First-principles data

Formula  Case  Theory  Remark  (φn^top − φn^bottom)/e at zero displacement field [V]
short-circuited Pt(111)/wurtzite Al0.67Sc0.33N(0001)/Pt(111) capacitor  8 cation planes thick, ordered alloy with zigzag chains of the rarer cation, fcc Pt strained to fit the film, abrupt single-domain model, with Nb in place of the metal of the electrode's first plane at its top interface  LDA on r2SCAN+rVV10 geometries  not checked against measurements; an electrode reconstructed; such voltages were far off in lab checks, mostly with the wrong sign  -0.71
polar Pca2_1 HfO2(001) slab between the Ti faces of two TiN(111) electrodes shorted together  8 cation planes thick, rock-salt TiN strained to fit the film, abrupt single-domain model, polarization counted from cubic fluorite, with 1/2 O removed and 1/2 N added for each outermost cation at its top interface  TASK on r2SCAN+rVV10 geometries  not checked against measurements; a band edge is near the Fermi level in r2SCAN+rVV10, so carriers may spill into the film; electrons in the film probably pin an interface's barrier; such voltages were far off in lab checks, mostly with the wrong sign  -0.46
shorted metal-ferroelectric-metal structure of Pca2_1 Hf0.5Zr0.5O2(001) with W(110) as top and bottom electrodes  8 cation planes thick, ordered alloy, bcc W strained to fit the film, abrupt single-domain model, polarization counted from cubic fluorite, with 1/2 N added for each outermost cation at its top interface  r2SCAN+rVV10  not checked against measurements; such voltages were far off in lab checks, mostly with the wrong sign  0.04